Computed values

formula	space group	theory	calculated energy gap [eV]
Heusler Pd$_{2}$MnAl	-	r2SCAN	0.00
CaLaAlSiN4	I-4	HSE06	4.15
La$_{7}$Cu$_{8}$RhO$_{16}$	P$\bar{1}$	r2SCANh	2.47
NaNbO$_{2}$	P6$_{3}$/mmc	G0W0 with spin-orbit coupling	2.33